Calculated properties

crystal	system	method	remark	result
hydroxylated α-cristobalite SiO2(101) (single silanols, 4.9 OH/nm²)	band of the Si-O stretch of OH bonded to Si (mixed with the motion of the slab's own bonds; the higher in wavenumber of 2 such; 3 modes per cell) at the reacting site after the step O-MoCl4* + BEt3 → O-MoEtCl3* + BEt2Cl (earlier: MoCl5 binds at O-H and loses Cl as HCl), 1.6 nm² supercell	r2SCAN+rVV10	the product may have lower forms	mean length of the stretching bonds 1.620 Å; Cartesian force constant between the bond's two atoms (along the bond) 27.7 eV/Å²; share of the named motion in the band 65 %
β-Si3N4(0001) surface terminated with 6.0 NH2 and 6.0 NH per nm²	band of the antisymmetric C-H stretch of CH3 bonded to O (4 modes per cell) at the reacting site after the step N-H* + SiPh(OMe)3 → N-SiPh(OMe)2* + MeOH, 1.5 nm² supercell	rev-vdW-DF2	the product may have lower forms	mean length of the stretching bonds 1.103 Å
H-terminated Si(100)-(2×1) (one H per dimer atom)	band of the Si-C stretch of CH bonded to two C and Si (mixed with the motion of the slab's own bonds; one mode per cell) at the reacting site after the step Si-H* + CoCp2 → Si-C5H5* + CoH(C5H5), 1.2 nm² supercell	PBEsol	the product may have lower forms	mean length of the stretching bonds 1.936 Å